DFT results

Q: What does r²SCAN give for orthorhombic triiron boride (No. 62)?
A: The 44 component of the elastic stiffness tensor in Voigt notation is 82.7 GPa, the 55 component of the elastic stiffness tensor in Voigt notation is 107 GPa and the 66 component of the elastic stiffness tensor in Voigt notation is 169 GPa.

Task: estimate the r²SCAN result for GdB4 (P4/mbm).
Answer: 11 component of the elastic stiffness tensor in Voigt notation 455 GPa, 12 component of the elastic stiffness tensor in Voigt notation 71.9 GPa, 13 component of the elastic stiffness tensor in Voigt notation 33.9 GPa, 33 component of the elastic stiffness tensor in Voigt notation 448 GPa, 44 component of the elastic stiffness tensor in Voigt notation 123 GPa and 66 component of the elastic stiffness tensor in Voigt notation 144 GPa

Task: estimate the r2SCAN+U result for monoclinic LiSrCoF6 (No. 14).
Answer: 44 component of the elastic stiffness tensor in Voigt notation 29.7 GPa, 55 component of the elastic stiffness tensor in Voigt notation 39.8 GPa, 66 component of the elastic stiffness tensor in Voigt notation 28.0 GPa, 15 component of the elastic stiffness tensor in Voigt notation 13.8 GPa, 25 component of the elastic stiffness tensor in Voigt notation -10.3 GPa and 35 component of the elastic stiffness tensor in Voigt notation 1.1 GPa

Q: What does r2SCAN+rVV10 give for La6Sb3Se2S (C2/m)?
A: The 11 component of the elastic stiffness tensor in Voigt notation is 152 GPa, the 12 component of the elastic stiffness tensor in Voigt notation is 22.4 GPa, the 13 component of the elastic stiffness tensor in Voigt notation is 24.3 GPa, the 22 component of the elastic stiffness tensor in Voigt notation is 114 GPa, the 23 component of the elastic stiffness tensor in Voigt notation is 65.3 GPa and the 33 component of the elastic stiffness tensor in Voigt notation is 110 GPa.